First-principles data

We ran DFT-HSE06 on a Hf atom occupying a Nb lattice site (6-fold site) in Ba2Nb2O7 (Cmc21, orthorhombic) (1 out of 8) and found that its length of lattice vector a is 4.024 angstrom, its b-axis lattice constant is 5.939 angstrom, its lattice constant c is 14.09 angstrom, its mean dopant-site bond length (CN = 6) is 2.087 angstrom and its relative change in mean atomic volume is 0.121 %. When a CaY3(0001) slab (P63/mmc, hexagonal) (11.4 Å thin film) is calculated with DFT-HSE06, the calculated band gap is 0.00 eV. When a P atom occupying an O lattice site (site 4 of 4) in Ba2O9V5 (P4/mmm, tetragonal) (1 out of 18) is calculated with DFT-r2SCAN, the substitutional energy is 6.94 eV. When a SiSn(10-10) slab (P-3m1, trigonal) (H-terminated 11.0 Å slab) is calculated with DFT-HSE06, the E_vac − E_VBM is 4.81 eV. When MgBi2Te4 (R-3m) is calculated with r²SCAN+rVV10, the formation energy from the elements is -0.47 eV atom⁻¹. When SiTaTi (I4/mmm, tetragonal) is calculated with PBEsol+DMFT, the largest persistent d-electron local moment in the paramagnet is 0.103 Bohr magnetons, the largest instantaneous d-electron local moment is 1.623 Bohr magnetons and the quasiparticle mass renormalisation is 1.097. When a neutral Al self-interstitial in Al3Ca4Si (Pmm2, orthorhombic) (32-atom simulation cell) is calculated with DFT-r2SCAN, the density of states within about 0.4 eV of the Fermi energy is 0.482 states/eV per atom. When Bi substituting for Se in Sr2Mn2OSe2F2 (I4/mmm) (1 in 8) is calculated with DFT-PBEsol (remark: doubtful), the M_tot per cell is 0.000 Bohr magnetons and the maximum atom-resolved spin moment is 3.713 Bohr magnetons.